Computed values

Within r2SCAN, trigonal Ca₃Cu₂Cd₂P₄ in P-3m1 is found to have an elastic constant C33 of 101.8 GPa, an elastic constant C44 of 40.98 GPa, a Poisson's ratio (Hill average) of 0.228, a longitudinal speed of sound in a polycrystal of 5.438 km/s, a transverse speed of sound in a polycrystal of 3.227 km/s and an elastic Debye temperature of 391.0 K.